Computed values

## rhombohedral Ca2SeS [R-3m]
HSE06 results
calculated min. direct gap: 3.95 eV
calculated E_g^SOC: 2.93 eV

## monoclinic RbLiO2 [C2/m]
r2SCANh results
volume per atom: 14.0 A^3/atom

## rhombohedral TlBO3 [R-3c]
HSE06 results
calculated VBM–CBM gap: 2.31 eV

## trigonal Zr20Sb12N3Br [P-31m]
r2SCAN results
calculated VBM–CBM gap: 0.00 eV

## orthorhombic BiIn2SbS6 [Pmn21]
the study of doping limits (r2SCAN+rVV10, against HSE06's band edges) results
VBM-referenced Fermi energy at the hole-doping limit: 0.85 eV
n-type doping limit (E_CBM − E_F): 0.18 eV
larger of the n-type and p-type doping limits: 0.85 eV

## triclinic Ca5MgWO6F6 [P1], (100) surface
r2SCAN results
surface energy γ: 0.72 J/m^2

## rhombohedral Ba2SrB6S12 [R-3], (0001) surface
r2SCAN results
E_vac − E_VBM: 6.32 eV

## hexagonal MoGaGe [P6122]
r2SCAN results
ρ: 8.78 g/cc
signed distance to the hull of all other phases (positive above): 35 meV/atom
atomisation energy per atom: 4.25 eV atom⁻¹
density of states at the Fermi energy: 0.64 per eV per atom

## Ca3HgO2(O2)2 [C2]
r2SCAN results
E_form: -2.05 eV atom⁻¹

## monoclinic Li2BiSbO6 [P2/c]
r2SCAN results
E_form: -1.59 eV atom⁻¹

## rhombohedral KLaTh2Te4 [R-3m], (01-15) surface
r2SCAN results
surface energy γ: 0.50 J/m^2

## hexagonal Zr12TlPbC6Te4 [P-6]
r2SCAN results
net magnetic moment μ: 0.00 Bohr magnetons per atom

## cubic GdNb15C16 [Im-3m]
r2SCAN results
ρ: 7.86 g/cc
signed distance to the hull of all other phases (positive above): 38 meV/atom
atomisation energy per atom: 7.55 eV atom⁻¹
density of states at the Fermi energy: 0.31 per eV per atom

## rhombohedral Ta2Co3Si2 [R3m]
r2SCAN results
site magnetic moment (max.): 1.39 Bohr magnetons
magnetization: 0.37 T
magnitude of the spin polarization at the Fermi level: 93 %
energy by which FM order is favored over the best competing order: 26 meV per magnetic atom

## Rb2PtS [Cmcm]
HSE06 results
calculated VBM–CBM gap: 1.80 eV

## triclinic CsZn4Al5Te12 [P1], (1-10) surface
r2SCAN+rVV10 results
surface energy γ: 0.42 J/m^2

## tetragonal Ag2BiIF4 [P4/mmm], (113) surface
r2SCAN results
remark: perhaps lowered by a distortion
surface energy γ: 0.32 J/m^2

## D8m Cr5Si3
r2SCAN results
site magnetic moment (max.): 2.34 Bohr magnetons
magnetization: 0.00 T
magnitude of the spin polarization at the Fermi level: 0.00 %
energy by which FM order is favored over the best competing order: -91 meV per magnetic atom

## cubic HoCu4Ag [F-43m]
r2SCAN results
E_form: -0.25 eV atom⁻¹

## tetragonal Sr7Al4O12Te [P4/mmm]
r2SCAN results
volume per atom: 14.3 A^3/atom

## rhombohedral CaSn2As2 [R-3m]
r2SCAN results
net magnetic moment μ: 0.00 Bohr magnetons per atom

## orthorhombic Ni2Pd4GaSi5 [Pmc21], neutral Ga vacancy, Ga-rich
r2SCAN results
defect formation enthalpy ΔH_f: 1.48 eV

## monoclinic BiMg8RhSn14O40 [Pm]
HSE06 results
E_form: -1.83 eV atom⁻¹

## rhombohedral BaThP2 [R-3m]
HSE06 results
calculated VBM–CBM gap: 0.81 eV

## tetragonal ScZrRh2SbTe [P-4m2]
HSE06 results
calculated VBM–CBM gap: 1.29 eV

## monoclinic Ca3PbS4 [C2/m], substitutional P impurity at the S site
the study of a defect in DD-RSH-CAM (with r2SCAN's lattice and size correction) results
donor level below the CBM (DD-RSH-CAM): 2.73 eV
defect acceptor level above the VBM (DD-RSH-CAM): 0.75 eV
DD-RSH-CAM depth of the defect's deepest level from the nearer band edge: 0.75 eV

## triclinic AgPt3F16 [P-1]
r2SCAN results
K_0: 23 GPa

## cubic KTaO3
PBEsol results
K_0: 203 GPa
lab value: bulk modulus 230 GPa

## orthorhombic InAl2N3 [Cmc21], substitutional O impurity at the N site
a hydrogen-like model (on r2SCAN's band mass) results
remark: a hydrogen-like estimate
E_C − E_D for O (HSE06): 0.04 eV
deepest defect level from the nearest band edge (HSE06): 0.04 eV

## triclinic Ca7La16ZnSn8O48 [P-1]
HSE06 results
ρ: 6.26 g/cc

## orthorhombic NaPaO3 [Pnma]
r2SCAN results
ρ: 6.92 g/cc
signed distance to the hull of all other phases (positive above): 9 meV/atom
atomisation energy per atom: 6.50 eV atom⁻¹

## A15 Mo3Sn [Pm-3n]
PBEsol results
net magnetic moment μ: 0.00 Bohr magnetons per atom